Simulation summary

Calculations on Ruddlesden–Popper Ba3Sn2O7 with r²SCAN (on a learned potential's structures, which DFT didn't relax again where its forces were small, with any size correction from that potential's own relaxations) yield an E_m (O vacancy, 3D) of 2.44 eV.
Calculations on hexagonal Zr2CTe (P63/mmc) with r2SCAN yield a formation energy of -1.0 eV atom⁻¹.